{"formula": "bare a-InGaZnO4", "case": "surface Zn atom (bonded to 3 O, and to S of the adsorbate; 1.5 Å below the adsorbate-free surface's top heavy atom; one of 2 alike) beside reacted H2S (split into SH (on Zn) and H (on O)), areal coverage of 0.86 per square nanometer", "xc": "HSE06 ΔSCF on r2SCAN+rVV10 geometries", "remark": "its lab check passed, but had no case like this; one small patch, and a learned potential made the glass; its calibration, in a metal, may not carry over; other products may be lower", "Zn 2p3/2 core-level binding energy (CLBE, from the surface's pre-adsorption vacuum level, aligned to one measured peak) [eV]": 1027.54}
{"formula": "hydroxylated wurtzite ZnO(0001), with 5.6 bridging OH per nm²", "case": "surface Zn atom (bonded to 4 O; 1.3 Å below the adsorbate-free surface's top heavy atom; one of 4 alike) beside reacted InMe3 (split into C2H6In (on O) and CH3 (on Zn)), coverage 0.92 per nm²", "xc": "HSE06 ΔSCF on r2SCAN+rVV10 geometries", "remark": "its lab check passed, but had no case like this; the slab has an unscreened polarization field; the slab's own field lowers the top's lines by roughly 0.2 eV against the substrate's; its calibration, in a metal, may not carry over; other products may be lower", "Zn 2p3/2 core-level binding energy (CLBE, from the surface's pre-adsorption vacuum level, aligned to one measured peak) [eV]": 1024.56}